Computed values

| formula | space group | system | theory | result |
|---|---|---|---|---|
| ordered ZnS0.25Se0.75 | P3m1 | at 6 GPa | DD-RSH-CAM | computed minimum direct band gap 3.404 eV |
| Nb-Cu-Ni compound NbCuNi6 | Cmmm | - | HSE06 hybrid DFT | N(E) within ~0.4 eV of E_F 0.540 states/eV per atom; G_Hill 74.66 GPa; E_VRH 199.7 GPa; ω_max(Γ) of the simulation cell 267.9 1/cm; enthalpy of mixing ΔH_mix from the I4/mmm end members NbNi3 and CuNi3 155.7 meV/atom; polycrystalline Poisson's ratio ν (Hill average) 0.338 |